At the HSE level, a neutral S-on-Se antisite in Cd₆S₂Se₃Te (space group P31m) (36-site supercell) shows a calculated maximum gap around the Fermi energy of 1.821 eV and a calculated HOMO-LUMO energy gap ΔE_HL of 1.821 eV.

According to HISS, Sr incorporated on the Ba sublattice (site 2 of 2) in Ba₃HfSn₂O₉ (space group P3̄m1) (1 out of 9) has a calculated maximum gap around the Fermi energy of 5.757 eV and a calculated HOMO-LUMO energy gap ΔE_HL of 5.757 eV.

According to v2-sregTM, Zr₂Sn₂PtS₁₀ (space group P3m1) has a calculated maximum gap around the Fermi energy of 0.758 eV and a calculated HOMO-LUMO energy gap ΔE_HL of 0.758 eV.

According to PBE0-1/3, Te incorporated on the Se sublattice (site 2 of 3) in WMo₂S₃Se₃ (space group P3m1) (1 out of 12) has a calculated maximum gap around the Fermi energy of 1.966 eV and a calculated HOMO-LUMO energy gap ΔE_HL of 1.966 eV.